Simulation summary

When cubic ReO3 (Pm-3m) (r2SCAN structure) is calculated with DFT (PBEsol), the G/A (ballistic) across (001) is 0.494 ×10¹⁵ S/m², the G/A (ballistic) across (110) is 0.587 ×10¹⁵ S/m² and the G/A (ballistic) across (111) is 0.619 ×10¹⁵ S/m². When tetragonal Ni2B (dinickel boride) (I4/mcm) (relaxed using the r2SCAN functional) is calculated with LAK, the G/A (ballistic) across (001) is 1.10 ×10¹⁵ S/m², the G/A (ballistic) across (100) is 0.813 ×10¹⁵ S/m², the G/A (ballistic) across (110) is 0.876 ×10¹⁵ S/m², the G/A (ballistic) across (101) is 1.04 ×10¹⁵ S/m² and the G/A (ballistic) across (111) is 1.02 ×10¹⁵ S/m². We ran LAK on rock-salt SnAs (Fm-3m) (r2SCAN structure) and found that its G/A (ballistic) across (001) is 0.678 ×10¹⁵ S/m², its G/A (ballistic) across (110) is 0.781 ×10¹⁵ S/m² and its G/A (ballistic) across (111) is 0.828 ×10¹⁵ S/m². When orthorhombic K2SnBi (Pbcm) (relaxed using the r2SCAN functional, c the shortest axis and b the longest) is calculated with LAK (remark: without dispersion, so weakly bound layers or chains may lie too far apart), the G/A (ballistic) across (001) is 0.170 ×10¹⁵ S/m², the G/A (ballistic) across (100) is 0.0257 ×10¹⁵ S/m², the G/A (ballistic) across (010) is 0.0271 ×10¹⁵ S/m², the G/A (ballistic) across (110) is 0.0282 ×10¹⁵ S/m², the G/A (ballistic) across (101) is 0.127 ×10¹⁵ S/m² and the G/A (ballistic) across (011) is 0.155 ×10¹⁵ S/m². When α-niobium hemicarbide (Pnma) (structure optimized with r2SCAN, axes chosen so that a > c > b) is calculated with r2SCAN + spin-orbit coupling, the G/A (ballistic) across (001) is 0.206 ×10¹⁵ S/m², the G/A (ballistic) across (100) is 0.164 ×10¹⁵ S/m², the G/A (ballistic) across (010) is 0.165 ×10¹⁵ S/m², the G/A (ballistic) across (110) is 0.165 ×10¹⁵ S/m², the G/A (ballistic) across (101) is 0.201 ×10¹⁵ S/m² and the G/A (ballistic) across (011) is 0.179 ×10¹⁵ S/m². When trigonal Pt2Al3 (P-3m1) (relaxed using the r2SCAN functional) is calculated with LAK, the G/A (ballistic) across (0001) is 0.314 ×10¹⁵ S/m², the G/A (ballistic) across (10-10) is 0.482 ×10¹⁵ S/m², the G/A (ballistic) across (11-20) is 0.485 ×10¹⁵ S/m² and the G/A (ballistic) across (10-11) is 0.437 ×10¹⁵ S/m². When Li3Pb (Fm-3m) (r2SCAN structure) is calculated with hybrid DFT (HSE06), the G/A (ballistic) across (001) is 0.578 ×10¹⁵ S/m², the G/A (ballistic) across (110) is 0.586 ×10¹⁵ S/m² and the G/A (ballistic) across (111) is 0.592 ×10¹⁵ S/m². We ran LAK on rhombohedral ZrCo3B2 (R-3m) (relaxed using the r2SCAN functional) and found that its G/A (ballistic) across (0001) is 0.638 ×10¹⁵ S/m², its G/A (ballistic) across (10-10) is 0.288 ×10¹⁵ S/m², its G/A (ballistic) across (11-20) is 0.286 ×10¹⁵ S/m² and its G/A (ballistic) across (10-11) is 0.476 ×10¹⁵ S/m². We ran DFT (r2SCAN) on orthorhombic platinum monogermanide (geometry optimized at the r²SCAN level, axis convention b < a < c) and found that its G/A (ballistic) across (111) is 0.426 ×10¹⁵ S/m². When LuPtP (P-6m2) (r2SCAN structure) is calculated with LAK (remark: the lattice has imaginary phonons at 295 K in one or more functionals), the G/A (ballistic) across (0001) is 0.446 ×10¹⁵ S/m², the G/A (ballistic) across (10-10) is 0.396 ×10¹⁵ S/m², the G/A (ballistic) across (11-20) is 0.395 ×10¹⁵ S/m² and the G/A (ballistic) across (10-11) is 0.469 ×10¹⁵ S/m². We ran DFT (r2SCAN) on orthorhombic Al2NiSc (Cmcm) (geometry optimized at the r²SCAN level, axis convention a < c < b) and found that its G/A (ballistic) across (111) is 0.521 ×10¹⁵ S/m². When CaAuCd (Pnma) (r2SCAN structure, axes b < a < c) is calculated with hybrid DFT (HSE06), the G/A (ballistic) across (111) is 0.490 ×10¹⁵ S/m². When rhombohedral Hg (quicksilver) (R-3m) (relaxed using the r2SCAN functional) is calculated with DFT (PBEsol) (remark: the lattice has imaginary phonons at 295 K in one or more functionals), the G/A (ballistic) across (0001) is 0.715 ×10¹⁵ S/m², the G/A (ballistic) across (10-10) is 0.584 ×10¹⁵ S/m², the G/A (ballistic) across (11-20) is 0.568 ×10¹⁵ S/m² and the G/A (ballistic) across (10-11) is 0.610 ×10¹⁵ S/m². When cubic Pd3Pb (Pm-3m) (relaxed using the r2SCAN functional) is calculated with DFT (r2SCAN), the G/A (ballistic) across (001) is 0.114 ×10¹⁵ S/m², the G/A (ballistic) across (110) is 0.122 ×10¹⁵ S/m² and the G/A (ballistic) across (111) is 0.122 ×10¹⁵ S/m². When CsCu4S3 (P4/mmm) (r2SCAN structure) is calculated with DFT (PBEsol), the G/A (ballistic) across (001) is 0.0774 ×10¹⁵ S/m², the G/A (ballistic) across (100) is 0.310 ×10¹⁵ S/m², the G/A (ballistic) across (110) is 0.297 ×10¹⁵ S/m², the G/A (ballistic) across (101) is 0.292 ×10¹⁵ S/m² and the G/A (ballistic) across (111) is 0.288 ×10¹⁵ S/m². When orthorhombic NbRhSi (Pnma) (geometry optimized at the r²SCAN level, axis convention b < a < c) is calculated with DFT (r2SCAN), the G/A (ballistic) across (111) is 0.157 ×10¹⁵ S/m². When hexagonal ScAuSi (P-6m2) (relaxed using the r2SCAN functional) is calculated with LAK, the G/A (ballistic) across (0001) is 0.0606 ×10¹⁵ S/m², the G/A (ballistic) across (10-10) is 0.0668 ×10¹⁵ S/m², the G/A (ballistic) across (11-20) is 0.0669 ×10¹⁵ S/m² and the G/A (ballistic) across (10-11) is 0.0690 ×10¹⁵ S/m². When fcc elemental lithium (relaxed using the r2SCAN functional) is calculated with LAK, the G/A (ballistic) across (001) is 0.745 ×10¹⁵ S/m², the G/A (ballistic) across (110) is 0.796 ×10¹⁵ S/m² and the G/A (ballistic) across (111) is 0.781 ×10¹⁵ S/m². We ran hybrid DFT (HSE06) on TaOsTe4 (Pmn21) (r2SCAN structure, axes a < b < c) (remark: without dispersion, so weakly bound layers or chains may lie too far apart) and found that its G/A (ballistic) across (111) is 0.191 ×10¹⁵ S/m². When tetragonal Li2CuSn2 (I41/amd) (relaxed using the r2SCAN functional) is calculated with DFT (PBEsol), the G/A (ballistic) across (001) is 0.397 ×10¹⁵ S/m², the G/A (ballistic) across (100) is 0.454 ×10¹⁵ S/m², the G/A (ballistic) across (110) is 0.461 ×10¹⁵ S/m², the G/A (ballistic) across (101) is 0.455 ×10¹⁵ S/m² and the G/A (ballistic) across (111) is 0.461 ×10¹⁵ S/m². When tetragonal diplatinum silicide (relaxed using the r2SCAN functional) is calculated with DFT (PBEsol), the G/A (ballistic) across (001) is 0.990 ×10¹⁵ S/m², the G/A (ballistic) across (100) is 0.498 ×10¹⁵ S/m², the G/A (ballistic) across (110) is 0.542 ×10¹⁵ S/m², the G/A (ballistic) across (101) is 0.699 ×10¹⁵ S/m² and the G/A (ballistic) across (111) is 0.627 ×10¹⁵ S/m². When cubic CaSn3 (Pm-3m) (relaxed using the r2SCAN functional) is calculated with r2SCAN + spin-orbit coupling (remark: the lattice has imaginary phonons at 295 K in one or more functionals), the G/A (ballistic) across (001) is 0.347 ×10¹⁵ S/m², the G/A (ballistic) across (110) is 0.355 ×10¹⁵ S/m² and the G/A (ballistic) across (111) is 0.354 ×10¹⁵ S/m². We ran DFT (PBEsol) on orthorhombic TiRuSi (Ima2) (relaxed using the r2SCAN functional, c the shortest axis and b the longest) and found that its G/A (ballistic) across (111) is 0.244 ×10¹⁵ S/m². When AuCu3-type YSn3 (Pm-3m) (r2SCAN structure) is calculated with DFT (PBEsol), the G/A (ballistic) across (001) is 0.823 ×10¹⁵ S/m², the G/A (ballistic) across (110) is 0.793 ×10¹⁵ S/m² and the G/A (ballistic) across (111) is 0.790 ×10¹⁵ S/m². When hexagonal Au2InGa2 (P63/mmc) is calculated with LAK (remark: not checked against measurements), the G/A (ballistic) across (0001) is 0.471 ×10¹⁵ S/m², the G/A (ballistic) across (10-10) is 0.668 ×10¹⁵ S/m², the G/A (ballistic) across (11-20) is 0.678 ×10¹⁵ S/m², the G/A (ballistic) across (10-11) is 0.656 ×10¹⁵ S/m² and the orientation-averaged ballistic conductance per unit area is 0.599 ×10¹⁵ S/m². When orthorhombic ZrTi2O (Cmmm) (relaxed using the r2SCAN functional, c the shortest axis and b the longest) is calculated with DFT (PBEsol), the G/A (ballistic) across (111) is 0.507 ×10¹⁵ S/m². When orthorhombic TiIrSi (Pnma) (geometry optimized at the r²SCAN level, axis convention b < a < c) is calculated with r2SCAN + spin-orbit coupling, the G/A (ballistic) across (001) is 0.409 ×10¹⁵ S/m², the G/A (ballistic) across (100) is 0.335 ×10¹⁵ S/m², the G/A (ballistic) across (010) is 0.425 ×10¹⁵ S/m², the G/A (ballistic) across (110) is 0.387 ×10¹⁵ S/m², the G/A (ballistic) across (101) is 0.394 ×10¹⁵ S/m² and the G/A (ballistic) across (011) is 0.427 ×10¹⁵ S/m². We ran DFT (r2SCAN) on orthorhombic Y2B3C2 (Cmmm) (geometry optimized at the r²SCAN level, axis convention a < c < b) and found that its G/A (ballistic) across (111) is 0.499 ×10¹⁵ S/m². We ran DFT (r2SCAN) on orthorhombic HfMoSi (Pnma) (geometry optimized at the r²SCAN level, axis convention b < a < c) and found that its G/A (ballistic) across (001) is 0.351 ×10¹⁵ S/m², its G/A (ballistic) across (100) is 0.361 ×10¹⁵ S/m², its G/A (ballistic) across (010) is 0.316 ×10¹⁵ S/m², its G/A (ballistic) across (110) is 0.333 ×10¹⁵ S/m², its G/A (ballistic) across (101) is 0.354 ×10¹⁵ S/m² and its G/A (ballistic) across (011) is 0.318 ×10¹⁵ S/m². We ran hybrid DFT (HSE06) on Y2AlGe3 (Pnma) (r2SCAN structure, axes b < a < c) and found that its G/A (ballistic) across (001) is 0.177 ×10¹⁵ S/m², its G/A (ballistic) across (100) is 0.371 ×10¹⁵ S/m², its G/A (ballistic) across (010) is 0.190 ×10¹⁵ S/m², its G/A (ballistic) across (110) is 0.274 ×10¹⁵ S/m², its G/A (ballistic) across (101) is 0.354 ×10¹⁵ S/m² and its G/A (ballistic) across (011) is 0.189 ×10¹⁵ S/m². When Sr7Au3 (P63mc) (r2SCAN structure) is calculated with DFT (r2SCAN), the G/A (ballistic) across (0001) is 0.200 ×10¹⁵ S/m², the G/A (ballistic) across (10-10) is 0.182 ×10¹⁵ S/m², the G/A (ballistic) across (11-20) is 0.183 ×10¹⁵ S/m² and the G/A (ballistic) across (10-11) is 0.193 ×10¹⁵ S/m². When YPtAl (Pnma) (r2SCAN structure, axes b < a < c) is calculated with hybrid DFT (HSE06), the G/A (ballistic) across (111) is 0.405 ×10¹⁵ S/m².